Computed values

one Ta atom on free-standing monolayer 1H-MoS2 with two neighbouring S vacancies in the upper face / HSE06+rVV10 on r2SCAN+rVV10 geometries (remark: the same calculation in r2SCAN+rVV10 missed its lab check) / transition-state energy relative to the isolated atom, for passage through the sheet -4.40 eV / energy relative to an adatom on the pristine sheet at the transition state for passing through -1.48 eV
pair of neutral S and V atoms in vacuum, for the lowest-energy unrestricted determinant found / scalar-relativistic r2SCAN / number of spin-up minus spin-down electrons with the atoms 0.6 Å apart 3 / number of spin-up minus spin-down electrons with the atoms 0.8 Å apart 3 / number of spin-up minus spin-down electrons with the atoms 0.9 Å apart 5 / number of spin-up minus spin-down electrons with the atoms 1 Å apart 5 / number of spin-up minus spin-down electrons with the atoms 1.1 Å apart 5 / number of spin-up minus spin-down electrons with the atoms 1.2 Å apart 3
Ge DB backed by three Ge atoms near the Ge(001)/GeO₂ interface, 1.5 Å into the Ge from interface 2, total charge 0, reaction: Ge• + H2O → Ge-OH + H / RPBE (remark: one path at one site in one model; the released atom ends up bonded, not free; an end point may not be fully relaxed; the path dips below its end; not checked against measurements) / energy of the final state relative to the initial state 1.07 eV
AuCu3-type LaPb₃ / r2SCAN + Boltzmann transport with electron-phonon scattering (remark: this method missed its lab check on Hall coefficients for a constant mean free path; may not be converged) / weak-field ordinary Hall coefficient at 295 K -0.108 ×10⁻¹⁰ m³/C / phonon-limited μH(295 K) 0.45 cm2/V·s
copper [Fm-3m, No. 225], Zn solute substituting for Cu at the 60° dislocation with Burgers vector 1/2⟨110⟩, slip vector 1/2⟨110⟩ on (111), line sense along ⟨110⟩, one defect per 7.6 Å of dislocation length / RPBE on PBEsol geometries (remark: the same calculation in r2SCAN missed its lab check) / defect–dislocation binding energy, positive for attraction 0.06 eV
HfZrO4 [Pc], Ti on Hf's site next to interstitial H, an ordered alloy, in its lowest form at each charge / DD-r2SCAN (remark: not checked against measurements) / V_rel (q = 0) -0.3 Å^3
gaseous Zn(OH)(acac), name: (acetylacetonato)(hydroxo)zinc / binary-encounter-Bethe (BEB) theory on Hartree-Fock orbitals with an ωB97M-V threshold (remark: not checked against measurements) / total ionization cross section at an incident electron energy of 10 eV 0.147 Å² / total ionization cross section at an incident electron energy of 12 eV 0.490 Å² / total ionization cross section at an incident electron energy of 15 eV 1.52 Å² / total ionization cross section at an incident electron energy of 20 eV 4.53 Å² / total ionization cross section at an incident electron energy of 30 eV 9.80 Å² / total ionization cross section at an incident electron energy of 50 eV 15.0 Å²
hydrogen-terminated silicon (100)-(2×1) with one hydrogen atom at each end of every dimer, gain peak (mostly the antisymmetric C-H stretch of CH3 bonded to C) in the infrared difference spectrum (after less before, reacting groups only, field normal to the surface, 20 cm-1 line width) of the step Si-H* + Hf(NEtMe)4 → Si-Hf(NEtMe)3* + HNEtMe, 1.2 nm² surface cell / r2SCAN+rVV10 (remark: not checked against measurements; this method's intensities are noisy on Si and Ge, and weak ones by twofold or more; the product may have lower forms) / IR intensity increase ΔI per cell, as one line of the same peak height 24 km/mol
amorphous InGaO_x (In/Ga = 1/1), O atom (bonded to 1 In and 2 Ga; 3.40 Å from the defect) at interstitial H (charge +1; as a hydroxyl; nearest metals In at 2.7 Å, Ga at 2.7 Å, In at 2.7 Å, Ga at 2.8 Å and In at 2.9 Å) / r2SCAN (remark: such values missed their lab check; a learned potential made the glass; includes a lasting rearrangement of the glass) / ¹⁷O quadrupole coupling constant (C_Q) 5.45 MHz / quadrupolar asymmetry parameter ηQ 0.41
the reaction Rh(CH3NC(CH2)NCH3)(CO)2* → Rh(CO)2* + CH3NC(CH2)NCH3* on Si-terminated MnP-type RhSi(011) (axes b < a < c) / harmonic transition-state theory on rev-vdW-DF2 (remark: this method missed its lab check on barriers) / log10 of the forward rate coefficient in s⁻¹ at 200 °C 10.0 / log10 of the forward rate coefficient in s⁻¹ at 300 °C 10.5 / log10 of the forward rate coefficient in s⁻¹ at 400 °C 11.0 / log10 of the backward rate constant in site⁻¹ s⁻¹ at 300 °C and unit coverages 7.6
Al₇BN₈ [Cm, No. 8], Znᵢ, atomically ordered alloy, growth limit most favourable to defect formation, zinc chemical potential of 0 eV measured from the element / r2SCAN with HSE06 band edges (remark: a lower state may be missing; the guest may have taken a host atom's site; not checked against measurements) / E_form at the VBM (q = +1) 1.13 eV
NiSi2 [Fm-3m], randomly placed Ni atoms on Si sites, 12.1 per 100 lattice sites, or 18% of the Si sites, atoms at rest, averaged over directions / r2SCAN + Kubo-Greenwood on PBEsol geometries (remark: not checked against measurements) / ρ_res 68.8 μΩ·cm / concentration-normalised residual resistivity of the defects 5.7 μΩ cm per % of sites
amorphous 5:1:6 indium-gallium-zinc oxide, Ga atom (neighbours O at 1.89, 1.92, 1.92, 1.98 and 1.99 Å; nearest metal Ga at 3.03 Å), non-defective cell, melt-quench realization 3 / r2SCAN ΔSCF (remark: not checked against measurements; a learned potential made the glass) / Ga 2p BE shift vs. mean Ga BE of the defect-free film 0.05 eV
cobalt disilicide [Fm-3m, No. 225], isolated 3.07 nm thick (111) slab, 30-atomic-layer slab, both surfaces Si-terminated, unrelaxed spacing of 0.77 Å to the subsurface Co layer, ordered N adlayer (8.2 atoms/nm²) on the top surface, T = 300 K, transport along [1-21] / PBEsol on rescaled r2SCAN geometries (remark: not checked against measurements) / ballistic conductance per width G/W at -0.2 eV relative to the Fermi level 30.2 G₀/nm / ballistic conductance per width G/W at -0.1 eV relative to the Fermi level 29.1 G₀/nm / ballistic conductance per width G/W at +0.1 eV relative to the Fermi level 26.1 G₀/nm / ballistic conductance per width G/W at +0.2 eV relative to the Fermi level 24.4 G₀/nm
a-SiO₂ (4.1 OH/nm²), N atom (in a molecule with no bond to the surface; bonded to H, N and C) of intact adsorbed benzotriazole, adsorbed at an areal density of 0.69/nm² / r2SCAN+rVV10 (remark: one small patch, and a learned potential made the glass; the surface is metastable, as it has a lower form) / internuclear distance of the nitrogen-hydrogen bond 1.01 Å / r(N-N) 1.34 Å / internuclear distance of the nitrogen-carbon bond 1.36 Å / z coordinate relative to the highest non-hydrogen atom of the slab without adsorbate -0.8 Å
iridium [Fm-3m, No. 225], tin on an iridium site at a coherent twin boundary (CTB) on (111) / r2SCAN / Bader charge on Sn at the site closest to the fault plane 1.18 e / dNN(Sn), site closest to fault plane 2.762 Å / Bader charge of Sn far from the fault 1.20 e / nearest-neighbor distance of Sn far from the fault 2.753 Å / V_rel (far from the fault) 4.8 Å^3